Simulation summary

W3S4Se2 (Cm) by PBE+D3(BJ) -> average spacing between adjacent layers 6.167 Å
Fe2Co21B6 (Fm-3m) by PW91 -> density of states N(E) averaged over approximately EF ± 0.4 eV 1.055 states/eV per atom, degree of spin polarisation around EF -48.08 %, highest spin moment of any atom 2.757 μ_B
Si2CGe (P3m1), (11-20) facet, 3.5 Å thick layer by PET-MAD-S 1.6 (machine-learned potential) -> γ_surf 0.45 J/m^2
InAl2SbAs2 (Imm2), (100) facet, 4.2 Å thick layer by HSE -> calculated E_gap 2.21 eV